Computed values

compound, symmetry, system, method, result
Au₂InAsS₄, No. 1, at 2 GPa, r²SCAN, computed lowest direct bandgap 1.601 eV
AuAsSe, No. 8, on the lattice of AuAsTe, DFT-LDA, mean density of states in a window of roughly ±0.2 eV centred on E_F 0.307 states/eV per atom